CdAl12Sn5O24 (P1); r2SCANh; theoretical Eg (with SOC): 3.68 eV; ρ: 3.83 g/cm3; E_compound − E_competing phases: 170 meV atom⁻¹
MgTiPt2Sb2 (I-42d); r2SCAN+rVV10; elastic shear modulus: 57 GPa; Young's modulus of elasticity: 150 GPa